| Crystal | Case | Method | Remark | Result |
|---|---|---|---|---|
| amorphous In-Ga mixed oxide with a molar In-to-Ga ratio of 1:2 | In atom (bonded to 5 O; 3.84 Å from the defect) at an O vacancy (charge +2; the missing O was bonded to 1 In and 2 Ga; nearest metals In at 2.1 Å, Ga at 2.2 Å, Ga at 2.4 Å, Ga at 3.0 Å and Ga at 3.7 Å) | r²SCAN | such values missed their lab check, which had only other elements; a learned potential made the glass; includes a lasting rearrangement of the glass | ¹¹⁵In NQCC (C_Q) 186 MHz; EFG tensor asymmetry 0.49 |
| clean C54 TiSi₂(001) surface | C atom (bonded to N and 3 C; C-N 1.49 Å, C-C 1.53 to 1.54 Å) of intact adsorbed W(NtBu)2(NMe2)2, θ = 0.64 nm⁻² | r2SCAN on r2SCAN+rVV10 geometries | the thin slab distorts; the surface is metastable, as it has a lower form; partly dissociated, with a bond stretched by over 18%; a bond of the surface opens | ground-state partial charge on C from Bader analysis 0.40 e; Bader charge of C with the core hole (hole charge included) -0.67 e; extra electrons in the adsorbate's Bader volumes with the core hole relative to the ground state (overestimate of charge transfer) 0.64 |